DFT results

When LaNiSnGe2 in I4mm, #107 is calculated with r2SCAN, the density of states within about 0.2 eV of the Fermi level is 0.250 states/eV per atom.

We ran HSEsol on MgAuSb in F-43m, #216 (biaxial ε∥ = -2%, (001) plane) and found that its density of states within about 0.2 eV of the Fermi level is 0.086 states/eV per atom, its energy relative to the unstrained cell is 4.796 meV/atom and its mean in-plane stress, positive in tension is -1.875 GPa.

We ran PBEsol+SOC on MgVBr6 in R-3, #148 (biaxial ε∥ = +3%, (0001) plane) and found that its density of states within about 0.2 eV of the Fermi level is 0.650 states/eV per atom, its largest spin moment on one atom is 1.246 μB and its largest orbital moment on one atom, in size is 0.101 μB.

When LaNiSnSi in Cmcm, #63 is calculated with PBEsol, the density of states within about 0.2 eV of the Fermi level is 0.404 states/eV per atom.

When Co3Ni3Sn2 in R3m is calculated with r2SCAN, the density of states within about 0.2 eV of the Fermi level is 0.764 states/eV per atom, the spin polarisation near the Fermi level is -47.46 % and the largest spin moment on one atom is 2.038 μB.

When MnZnB in Cmmm, #65 is calculated with PBEsol+SOC, the density of states within about 0.2 eV of the Fermi level is 0.664 states/eV per atom, the largest spin moment on one atom is 0.579 μB and the largest orbital moment on one atom, in size is 0.003 μB.

When Ta2Cu3 in P4/nmm is calculated with MS-PBEl, the density of states within about 0.2 eV of the Fermi level is 0.724 states/eV per atom.

When MoRu3 in Pmm2, #25 (under uniaxial strain of +1% in the [010] direction) is calculated with LDA, the density of states within about 0.2 eV of the Fermi level is 0.928 states/eV per atom and the mean Fermi velocity is 4.539 10⁵ m/s.